According to ωB97M-V/SMD//B3LYP-D4, Si nitride Si-N bond cleavage by HF2⁻ (SiF3-NH2 cluster, aqueous phase) (with 3 extra explicit water molecules and 1 M etchant, via an associative route) (remark: this method missed its lab check; the change with temperature is unreliable; another path, with a much lower barrier, may be taken instead; ωB97M-V's Si-N barriers are far below those from measured etch rates) has a Gibbs free energy barrier at 80 °C (largest rise from the reactants or any preceding minimum) of 46.2 kJ mol⁻¹ and a per-bond log10 TST rate (rate in s⁻¹) for 1 M etchant at T = 80 °C of 6.0.
According to ωB97M-V/SMD//B3LYP-D4, the aqueous cleavage of the Si-N bond of SiF-NH at a corner of the cage Si4(NH)6, whose other corners bear H (a cluster model of silicon nitride) by acid hydrolysis with H3O⁺ (3 further explicit waters, etchant at 1 mol/L, associative path) (remark: this method missed its lab check; the change with temperature is unreliable; ωB97M-V's Si-N barriers are far below those from measured etch rates) has a Gibbs free energy barrier at 80 °C (largest rise from the reactants or any preceding minimum) of 24.0 kJ mol⁻¹, a per-bond log10 TST rate (rate in s⁻¹) for 1 M etchant at T = 80 °C of 9.3, a Gibbs free energy barrier at 160 °C (largest rise from the reactants or any preceding minimum) of 39.9 kJ mol⁻¹ and a per-bond log10 TST rate (rate in s⁻¹) for 1 M etchant at T = 160 °C of 8.1.
At the ωB97M-V/SMD//B3LYP-D4 level, Si–H bond cleavage in the silicon cluster model SiH(SiH3)2-H by NH2O⁻ in aqueous solution (with 3 extra explicit water molecules and 1 M etchant, via an associative route) (remark: this method missed its lab check; the change with temperature is unreliable) shows a Gibbs free energy barrier at 80 °C (largest rise from the reactants or any preceding minimum) of 80.8 kJ mol⁻¹ and a per-bond log10 TST rate (rate in s⁻¹) for 1 M etchant at T = 80 °C of 0.9.
According to ωB97M-V/SMD//B3LYP-D4, the aqueous GeH(GeH3)2-SiH3 + HF reaction (Ge–Si cleavage, SiGe cluster model) (direct mechanism with no adduct intermediate, 3 additional explicit waters, etchant concentration 1 mol/L) (remark: this method missed its lab check; the change with temperature is unreliable; ωB97M-V's barriers for Ge and SiGe are far above those from measured etch rates) has a Gibbs free energy barrier at 80 °C (largest rise from the reactants or any preceding minimum) of 207.4 kJ mol⁻¹ and a per-bond log10 TST rate (rate in s⁻¹) for 1 M etchant at T = 80 °C of -17.8.
According to ωB97M-V/SMD//B3LYP-D4, the oxidation of Si(GeH3)(SiH3)2-H (a cluster analogue of SiGe) at its Si-H bond by ethaneperoxoic acid in aqueous media (3 extra explicit waters, c(etchant) = 1 mol/L, oxidation in one step) (remark: this method missed its lab check; the change with temperature is unreliable; B3LYP-D4 and ωB97M-V disagree, so the saddle may be misplaced; probably too high, as this functional overestimates saddles with a long O-O bond) has a Gibbs free energy barrier at 80 °C (largest rise from the reactants or any preceding minimum) of 153.8 kJ mol⁻¹ and a per-bond log10 TST rate (rate in s⁻¹) for 1 M etchant at T = 80 °C of -9.9.
At the ωB97M-V/SMD//B3LYP-D4 level, the aqueous cleavage of the Si-C bond of Si(OH)3-CH2SiH3 (a cluster model of SiC or SiCO) by water (4 further explicit waters, in pure water, associative path) (remark: this method missed its lab check; the change with temperature is unreliable) shows a Gibbs free energy barrier at 80 °C (largest rise from the reactants or any preceding minimum) of 193.5 kJ mol⁻¹, a log10 of the Eyring rate constant per bond (s⁻¹) in pure water at 80 °C of -15.7, a Gibbs free energy barrier at 160 °C (largest rise from the reactants or any preceding minimum) of 210.8 kJ mol⁻¹ and a log10 of the Eyring rate constant per bond (s⁻¹) in pure water at 160 °C of -12.5.
At the ωB97M-V/SMD//B3LYP-D4 level, H3O⁺-mediated Si–N hydrolysis in the SiN_x cluster model SiH(OH)2-NHSiH3 in aqueous acid (with 3 extra explicit water molecules and 1 M etchant, via an associative route) (remark: this method missed its lab check; the change with temperature is unreliable; the vibrations don't confirm a saddle; ωB97M-V's Si-N barriers are far below those from measured etch rates) shows a Gibbs free energy barrier at 80 °C (largest rise from the reactants or any preceding minimum) of 48.8 kJ mol⁻¹, a per-bond log10 TST rate (rate in s⁻¹) for 1 M etchant at T = 80 °C of 5.6, a Gibbs free energy barrier at 160 °C (largest rise from the reactants or any preceding minimum) of 64.1 kJ mol⁻¹ and a per-bond log10 TST rate (rate in s⁻¹) for 1 M etchant at T = 160 °C of 5.2.
At the ωB97M-V/SMD//B3LYP-D4 level, the aqueous cleavage of the Hf-O bond of Hf(OH)3-OTi(OH)3 (a cluster model of doped or mixed HfO2) by HF (1 M etchant, 3 more waters treated explicitly, bond from the metal to the incoming group forms first) (remark: this method missed its lab check; the change with temperature is unreliable; the metal has fewer neighbors than in many solids, so may react far more easily than its film; the metal may hold too few waters; ωB97M-V's barriers on metals are below measured ones; forms with a further bridge, which can be much lower, were left out) shows a Gibbs free energy barrier at 80 °C (largest rise from the reactants or any preceding minimum) of 70.9 kJ mol⁻¹ and a per-bond log10 TST rate (rate in s⁻¹) for 1 M etchant at T = 80 °C of 2.4.